Calculated properties

Calculations on a Sr_C center in C (Fd3̄m) (net charge: +1, number of unpaired electrons: 3) with r2SCAN yield a Sr off-site displacement Δr of 0.16 angstrom.